Calculated properties

OsGaAl in Fdd2, gap: HSE06, wavelength: 310, period: 100, width: 30, height: 150 | r²SCAN with the gap of HSE06, with independent particles | film refractive index at 310 nm: 3.88 | film extinction coefficient at 310 nm: 2.10